Computed values

bare monoclinic ZrO2(-111), Si atom (bonded to 2 H and 2 Cl, and to O of the surface) of intact adsorbed SiH2Cl2, coverage 0.75 per nm²; r2SCAN ΔSCF on r2SCAN+rVV10 geometries (remark: not checked against measurements; at best metastable, as a reacted form is lower); Si 2p3/2 binding energy minus that of Si coordinated by 2 H and 2 Cl in gas-phase SiH2Cl2 -1.91 eV; initial-state ΔBE of Si 2p3/2 (reference: Si bonded to 2 H and 2 Cl in SiH2Cl2 vapor) -0.33 eV; Si 2p3/2 binding energy shift due to final-state effects (reference: Si attached to 2 H and 2 Cl in an isolated SiH2Cl2 molecule) -1.58 eV
isolated neutral Os–Tl diatomic system, lowest electronic state found, relative to the separated-atom limit; scalar-relativistic ωB97M-V (remark: not checked against measurements); pair potential V(r) at r = 1 Å 352.0 eV; pair potential V(r) at r = 1.1 Å 224.6 eV
the reaction H2O2* → 2 OH* on Mo(110) precovered with 1.8 CH2CHCHCH2 per nm², 1.12 nm² cell; optB88-vdW//rev-vdW-DF2 (remark: the same calculation in rev-vdW-DF2 missed its lab check on clean surfaces' barriers; the layer has a lower arrangement that the search missed; a lower path, on which other bonds change too, may exist; no saddle, as the path falls straight to the products; a reactant or product has no intact minimum); height of the proposed path's energy maximum above the individually adsorbed products 5.25 eV; maximum energy along the proposed reaction path, relative to the gas-phase reactant -0.86 eV
Ge self-diffusion along the Σ9 (221)[1-10] symmetric tilt grain boundary in diamond-cubic Ge, net charge 0 e; GGA-PBEsol (remark: not checked against measurements; a filled level lies in the conduction band, so the defect's own charge may not be the cell's); energy barrier for migration of germanium self-interstitials parallel to [1-10] 0.38 eV
the gas-phase protolysis Ti(CH3CH(CH3)O)4 + HCOOH → Ti(CH3CH(CH3)O)3(HCOO) + CH3CH(CH3)OH; PBE0-D3(BJ)//ωB97X-D3(BJ) (remark: the same calculation in ωB97M-V missed its lab check on transition metals' reaction enthalpies); enthalpy change of the reaction at 298 K -2.8 kJ mol⁻¹
elementary step (CH3)2NNH2* + O* ⟶ CH3N(CH2)NH2* + OH* on O-precovered Ru(0001) at 9.8 O per nm², 1.02 nm² of surface per periodic cell; harmonic transition-state theory on optB88-vdW//rev-vdW-DF2 (remark: the same calculation in rev-vdW-DF2 missed its lab check on clean surfaces' barriers; may be too fast, as any rise to the separated fragments isn't counted); log10 of the forward rate constant in site⁻¹ s⁻¹ at 200 °C and unit coverages 1.9; log10 of the forward rate constant in site⁻¹ s⁻¹ at 300 °C and unit coverages 4.0; log10 of the forward rate constant in site⁻¹ s⁻¹ at 400 °C and unit coverages 5.5
pristine Ir(111) slab, band of the skeletal bend at N bonded to two C and two Ir (mixed with the rock of CH3 bonded to N; the highest in wavenumber of 3 such; one mode per cell) at the reacting site after the step Ti(NMe2)4 → Ti(NMe2)3* + NMe2*, cell covering 1.0 square nanometres; r2SCAN+rVV10 (remark: such values missed their lab check in r2SCAN+rVV10; the product may have lower forms); vibrational frequency in the harmonic approximation 539 cm-1; harmonic frequency with H replaced by D 461 cm-1
P/1T-HfS2 monolayer (single adatom); GGA-PBEsol (remark: the same calculation in r2SCAN+rVV10 missed its lab check on barriers); hopping barrier along the easiest diffusion direction 0.161 eV
rhombohedral lanthanum aluminium oxide (R-3c), substitutional Ca on the La site adjacent to substitutional Hf on the Al site, charge 0, atom: Hf with 6 O at 2.00 to 2.04 Å, part of the defect; r2SCAN ΔSCF (remark: such values missed their lab check, which had only other elements; the frozen core may make Hf's shifts 10 to 20% too large); Hf 4f core-level shift with respect to Hf_Al in the +1 charge state -0.15 eV; Hf 4f initial-state CLS vs. Hf_Al (q = +1) -0.16 eV; final-state screening term in ΔEB(Hf 4f) relative to Hf_Al(q = +1) 0.01 eV
Si(OH)3-SiH2OH silicon model cluster at the second transition state of aqueous H2O2 oxidation of its Si-Si bond, 3 further explicit waters, etchant at 1 mol/L, multistep oxidation; at this point: H transfer; ωB97M-V/SMD//B3LYP-D4; Wiberg bond order between the central Si and the leaving Si 0.81; IAO partial charge of the central Si 1.50 e; IAO charge on the leaving Si 0.73 e
Co at the coincidence interface of Ir(111) with two sheets of graphene, 1 solute per 0.83 nm², 13:16 surface-cell coincidence, twist 13.9°, graphene strain -0.5% and -0.5%; r2SCAN+rVV10 (remark: not checked against measurements; an idealized interface, with no sites tried inside the graphene); free-surface segregation energy from a substitutional site in bulk Ir (negative if bound) (solute on the graphene fracture surface) 3.85 eV
amorphous indium zinc oxide with an atomic In:Zn ratio of 1:5, In atom (bonded to 6 O; 3.60 Å from the defect) at an O vacancy holding one H (charge +1; as H on metal; the missing O was bonded to 4 Zn; nearest metals Zn at 1.9 Å, Zn at 1.9 Å, Zn at 2.1 Å, Zn at 2.6 Å and Zn at 3.2 Å); r²SCAN (remark: not checked against measurements; a learned potential made the glass; without the cell's charged background, about 0.2 eV higher per unit of positive charge; with the core hole its sign may differ); In 1s XPS binding energy shift (initial-state approximation) referenced to the mean of all In sites in the defect-free film -0.39 eV; initial-state In 1s core-level binding energy shift relative to the same atom in the defect-free structure 0.14 eV
non-crystalline In–Ga–Zn oxide with [In]:[Ga]:[Zn] = 2:1:3, In atom (bonded to 5 O and 1 H; to 6 O without the defect; 2.27 Å from the defect) at an O vacancy holding one H (charge -1; as H on metal; the missing O was bonded to 3 In and 1 Zn; nearest metals In at 2.0 Å, Zn at 2.4 Å, In at 2.4 Å, In at 2.5 Å and Zn at 2.9 Å); r²SCAN (remark: such values missed their lab check, which had only other elements; a learned potential made the glass; metals trap two of the electrons, and in HSE06 such forms are almost never as stable as charge +1; includes a lasting rearrangement of the glass); ¹¹⁵In nuclear quadrupole coupling constant (C_Q) -180 MHz; electric field gradient asymmetry parameter 0.69
gas-phase reaction Ru(acac)2(CO)2 + C6H5OH → Ru(OC6H5)(acac)(CO)2 + Hacac, second reactant: a molecular model of a phenolic hydroxyl; surface modeled: an oxidised carbon mask, or a resist; Hacac: acetylacetone (enol), acac: acetylacetonate; ωB97M-V//ωB97X-D3(BJ) (remark: not checked against measurements; the saddle lies below the separated products); ΔH‡(298 K) relative to separated reactants on the singlet surface 2.0 kJ mol⁻¹
β-Si3N4(0001) surface with 6.0 NH2/nm² and 6.0 NH/nm², reaction N-H* + N-B(NH2)2* → (N)2B(NH2)* + NH3 (condensation; following N-H* + BCl3 → N-BCl2* + HCl and then N-BCl2* + NH3 → N-BCl(NH2)* + HCl and then N-BCl(NH2)* + NH3 → N-B(NH2)2* + HCl; the grafted B is bonded to one NH of the surface), calculated in a cell of 1.50 square nanometers; r2SCAN+rVV10 (remark: not checked against measurements); reaction energy ΔE with the products at infinite separation 1.08 eV; ΔE_rxn to the adsorbed products, prior to product desorption 1.20 eV
aluminium nitride, substitutional C on the Al site, total spin moment of 1 μB in the -2 charge state and 0 μB in the -3 charge state, with a metastable structure in the -3 charge state; HISS (remark: it has rearranged away from the named sites; one charge is never the lowest (negative U); one vibration describes it poorly; such values missed their lab check); SHR in charge state -2, from the geometry of charge state -3 18; effective phonon energy ħΩ in charge state -2, along the -2/-3 configuration coordinate 74 meV; SHR in charge state -3, from the geometry of charge state -2 41; effective phonon energy ħΩ in charge state -3, along the -2/-3 configuration coordinate 50 meV; emission bandwidth at 0 K for hole capture by a center of charge -3 0.44 eV
elementary step H2O(ad) → OH(ad) + H(ad) on acac-modified Rh(211) (ligand density 1.7 nm⁻²), 1.78 nm² cell, acac: acetylacetonate; rev-vdW-DF2 (remark: this method missed its lab check on clean surfaces' barriers; any barrier to entering the layer is left out); transition-state energy referenced to the vapour-phase reactant 0.02 eV
an N vacancy near the interface of pseudomorphic Al0.5Ga0.5N on GaN(0001), 4.2 Å into the GaN from interface 1, the Ga face, (0001), of GaN against Al0.5Ga0.5N, at a site bonded to 4 Ga; HISS (remark: one site in one model; a metastable level in HSE06; the same calculation in HSE06 missed its lab check); Fermi level position above the GaN VBM where the stable charge state changes between +3 and +2 0.93 eV; Fermi level position above the GaN VBM where the stable charge state changes between +2 and +1 0.87 eV
cubic elemental silicon (Fd-3m), Si-site Ta at a perfect (undissociated) screw dislocation, Burgers vector 1/2⟨110⟩, line along ⟨110⟩, core structure: glide set, reconstructed with a double period, one defect per 15.4 Å of line; dielectric-dependent r2SCAN hybrid on r2SCAN geometries (remark: the same calculation in r2SCAN missed its lab check); binding energy to the dislocation in charge state 0 (positive = attractive) 1.55 eV
gallium mononitride, substitutional As on the N site adjacent to substitutional Fe on the Ga site, charge -1, spin 2, about C1 symmetry, nucleus: As with 3 Ga at 2.26 Å and 1 Fe at 2.31 Å, part of the defect, 2.31 Å from the atom with the most spin; DD-PBE0 on HSE06 geometries; CQ(⁷⁵As) -34.6 MHz; integrated spin magnetization in the atom's Voronoi volume 0.060 electrons
antipolar orthorhombic (Pbca) ZrO2 with Tb on 18.8% of the cation sites and compensating vacancies on 4.69% of the O sites, stress-free, one quasi-random Zr26Tb6O61 cell; r2SCAN+rVV10 (remark: not checked against measurements; the polar phase is strongly distorted; a more distorted form of the stress-free polar phase is lower; the antipolar phase is strongly distorted; a more distorted form of the stress-free antipolar phase is lower); relative energy with respect to the ferroelectric Pca2_1 phase -13.1 meV per formula unit
gaseous V(SiMe3)Cl3, name: trichloro(trimethylsilyl)vanadium; ωB97X-D3(BJ); zero-point vibrational energy (ZPVE) 3.170 eV
amorphous gallium zinc oxide with an atomic Ga:Zn ratio of 2:1, O atom (of those within 4 Å) whose 1s level changes most at an O vacancy (charge 0); HSE06 ΔSCF on r2SCAN geometries (remark: not checked against measurements; a learned potential made the glass; some sites include a lasting rearrangement of the glass); chemical shift of the O 1s binding energy with respect to its average in the defect-free film, averaged over the 3 O atoms bound to 1 Ga and 3 Zn 0.08 eV
encounter complex in the gas-phase protolytic reaction of Ta(CH3O)3(NH2)2 with NH3 yielding Ta(CH3O)2(NH2)3 and CH3OH, spin-zero state; ωB97X-D3(BJ); entropy difference ΔS vs. free reactants (298 K, 1 bar) -140.7 J/(mol K); Hirshfeld partial charge summed over the first reactant's atoms -0.24 e